DFT results

| formula | space group | case | functional | mean nearest-neighbour (NN) distance of palladium for a coordination number of 6 [Å] | mean nearest-neighbour (NN) distance of platinum for a coordination number of 6 [Å] |
|---|---|---|---|---|---|
| PdPtGeSi | Pm | 1 + 1 superlattice | PBE | 2.573 | 2.570 |